DFT results

The (10-1) surface of BaSnO3 (C2/c) was studied in band alignment (HSE06, as a correction to r2SCAN) (remark: about 1.1 eV less on a face of like energy), where its HSE06 hole injection barrier from GaN equals 1.18 eV.